Simulation summary

We ran r2SCAN on Sr3V2AsO7 (Cm, monoclinic) (closely spaced impurity pair) and found that its minimum distance between the two arsenic atoms is 2.517 angstrom. We ran HSE06 on Ba2Sr2Ge2AsSe7 (P1) (middle pair) and found that its minimum distance between the two arsenic atoms is 4.313 angstrom. We ran r2SCAN on Be25As2Te27 (Imm2) (middle pair) and found that its minimum distance between the two arsenic atoms is 5.684 angstrom. When B24C5As (P1, triclinic) (closely spaced impurity pair) is calculated with r2SCAN, the minimum distance between the two arsenic atoms is 3.046 angstrom. We ran PBEsol on Gd6AsO8 (Cm, monoclinic) (far configuration) and found that its minimum distance between the two arsenic atoms is 3.895 angstrom. When Be13AsTe12 (P1, triclinic) (far configuration) is calculated with r²SCAN+D3(BJ), the minimum distance between the two arsenic atoms is 6.763 angstrom. We ran r2SCAN on Mg4Cd4S2AsTe5 (P2) (middle pair) and found that its minimum distance between the two arsenic atoms is 6.332 angstrom. When Ge2Si13As (P1, triclinic) (intermediate pair) is calculated with r2SCAN, the minimum distance between the two arsenic atoms is 3.861 angstrom. When Y4Zn2Ge2AsN7 (P1, triclinic) (intermediate pair) is calculated with HSE06, the minimum distance between the two arsenic atoms is 4.337 angstrom. When InGa7AsP7 (Pmm2) (close pair) is calculated with HSE06, the minimum distance between the two arsenic atoms is 3.923 angstrom. When Ta9As2Te16 (P1, triclinic) (closely spaced impurity pair) is calculated with r²SCAN+D3(BJ), the minimum distance between the two arsenic atoms is 2.653 angstrom. When Sc4Nb6Ge5As (Amm2) (far pair) is calculated with r2SCAN, the minimum distance between the two arsenic atoms is 5.411 angstrom.